First-principles data

According to DFT-HSE06, low-temperature monoclinic barium bismuthate [#14] has a theoretical lowest direct bandgap of 1.79 eV.